Simulation summary

HISS predicts that a Si dangling bond (backed by three O) with added Cl near the interface of SiO2 on Si(001) (model 2) (2.6 Å into the amorphous SiO2 from interface 1) (remark: one site in one model; its depth differs with its charge; the site was built around H, so may be tight; a lower structure may be missing; not checked against measurements) has a binding energy referenced to a single Cl atom in vacuum (p-type limit with E_F at the Si VBM, positive for exothermic binding) of 4.57 eV.
r2SCAN predicts that an O vacancy with added Cl near the interface of amorphous HfO2 on amorphous SiO2 (5.5 Å into the amorphous HfO2 from interface 1) (remark: one site in one model; a lower structure may be missing; not checked against measurements) has a binding energy of Cl relative to a free Cl atom (positive if bound), charge state +2 before and after binding of 1.30 eV, an energy required to remove the Cl atom to a free atom, with the Fermi level at the VBM of amorphous HfO2 of 1.36 eV and an energy released on binding a free Cl atom, with the Fermi level at mid-gap of amorphous HfO2 of 3.59 eV.
HISS gives an interfacial In dangling bond backed by two P and one O, with Cl added, in Al2O3 on In-terminated InP(001) (InP side, 0.4 Å from interface 1, i.e. the upper (001) face of InP with cation termination meeting Al2O3) (remark: one site in one model; includes a wider rearrangement of the stack; the site was built around H, so may be tight; a lower structure may be missing; the passivant also bonds to other atoms; not checked against measurements) a binding energy relative to an isolated Cl atom (positive if bound) with the Fermi level at the valence band maximum of InP of 2.49 eV and a Cl binding energy E_b (free-atom reference, positive if bound, E_F at InP midgap) of 3.34 eV.
HSE06 predicts that a Si dangling bond (backed by two Si and one Ge, a model of the Pb1 centre) with added Cl near the interface of SiO2 on Si0.75Ge0.25(001) strained to Si (1.0 Å into the Si0.75Ge0.25 from interface 1) (remark: one site in one model; the site was built around H, so may be tight; a lower structure may be missing; its depth differs with its charge; not checked against measurements) has a binding energy of Cl relative to a free Cl atom (positive if bound), charge state 0 before and after binding of 3.05 eV, a binding energy relative to an isolated Cl atom (positive if bound) with the Fermi level at the valence band maximum of Si0.75Ge0.25 of 3.05 eV, a Cl binding energy E_b (free-atom reference, positive if bound, E_F at Si0.75Ge0.25 midgap) of 3.05 eV and an energy released on binding a free Cl atom with the Fermi level at the bottom of the Si0.75Ge0.25 conduction band of 2.92 eV.
HSE06 gives oxygen vacancy with incorporated chlorine near the interface between amorphous La2O3 and the amorphous SiO2 beneath it (1.8 Å into the a-La2O3 from interface 1) (remark: one site in one model; the defect moves or rebonds away from this site; a lower structure may be missing; includes a wider rearrangement of the stack; not checked against measurements) an energy required to remove the Cl atom to a free atom, with the Fermi level at the VBM of amorphous La2O3 of 1.01 eV and an energy released on binding a free Cl atom, with the Fermi level at mid-gap of amorphous La2O3 of 3.38 eV.
HSE06 gives a Ga dangling bond with N_3 back-bonding and an added Cl, near the SiO2/GaN interface on the polar faces (0.6 Å into the GaN from its (0001) gallium-face interface with SiO2 (interface 1)) (remark: one site in one model; the site was built around H, so may be tight; a lower structure may be missing; the passivant doesn't stay bonded at the defect; the defect moves or rebonds away from this site; not checked against measurements) a binding energy of Cl relative to a free Cl atom (positive if bound), charge state 0 before and after binding of 3.75 eV, a binding energy of Cl relative to a free Cl atom (positive if bound), charge state -1 before and after binding of 3.79 eV, a binding energy relative to an isolated Cl atom (positive if bound) with the Fermi level at the valence band maximum of GaN of 0.82 eV, a Cl binding energy E_b (free-atom reference, positive if bound, E_F at GaN midgap) of 2.43 eV and an energy released on binding a free Cl atom with the Fermi level at the bottom of the GaN conduction band of 3.75 eV.
HSE06 gives a Ga dangling bond (backed by two As and one O) with added Cl near the interface of Al2O3 on cation-terminated In0.5Ga0.5As(001) (0.3 Å into the In0.5Ga0.5As from interface 2, the lower cation-terminated (001) face of In0.5Ga0.5As against Al2O3) (remark: one site in one model; the site was built around H, so may be tight; a lower structure may be missing; the passivant also bonds to other atoms; not checked against measurements) a binding energy of Cl relative to a free Cl atom (positive if bound), charge state 0 before and after binding of 3.85 eV, a binding energy relative to an isolated Cl atom (positive if bound) with the Fermi level at the valence band maximum of In0.5Ga0.5As of 2.68 eV, a Cl binding energy E_b (free-atom reference, positive if bound, E_F at In0.5Ga0.5As midgap) of 2.94 eV and an energy released on binding a free Cl atom with the Fermi level at the bottom of the In0.5Ga0.5As conduction band of 3.20 eV.
r2SCAN gives a •C≡Si3 center with Cl added close to the interface of Al2O3 with (0001)-oriented 4H-SiC (1.0 Å deep in 4H-SiC, interface 2, C-face (000-1) 4H-SiC/Al2O3) (remark: one site in one model; the site was built around H, so may be tight; a lower structure may be missing; includes a wider rearrangement of the stack; involves a charge that breaks a bond of the interface's own; not checked against measurements) a Cl binding energy E_b (free-atom reference, positive if bound, E_F at 4H-SiC midgap) of 3.74 eV.